First-principles data

At the PBEsol ΔSCF on r2SCAN+rVV10 geometries level, a surface O atom (bonded to 3 Al; accepting an H bond from O; 2.9 Å below the adsorbate-free surface's top heavy atom) beside intact adsorbed TiI4 on amorphous Al2O3 with 7.2 OH per nm² (coverage 0.90 per nm²) (remark: its lab check passed, but had no case like this; one small patch, and a learned potential made the glass; the surface is metastable, as it has a lower form; partly dissociated, with a bond stretched by over 18%; a bond of the surface opens) shows a core-level O 1s binding energy (from the vacuum level of the adsorbate-free surface, calibrated to one measured line) of 536.00 eV and a core-level O 1s binding-energy shift (relative to the substrate's own line) of -0.04 eV.

According to HSE06 ΔSCF on r2SCAN+rVV10 geometries, an O atom (in a molecule with no bond to the surface; bonded to C and Si; accepting an H bond from O) of intact adsorbed SiMe3(OMe) on amorphous SiO2 with 4.1 OH groups/nm² (θ = 0.69 nm⁻²) (remark: its lab check passed, but had no case like this; one small patch, and a learned potential made the glass; the surface is metastable, as it has a lower form) has a core-level O 1s binding energy (from the vacuum level of the adsorbate-free surface, calibrated to one measured line) of 537.65 eV and a core-level O 1s binding-energy shift (relative to the substrate's own line) of -0.52 eV.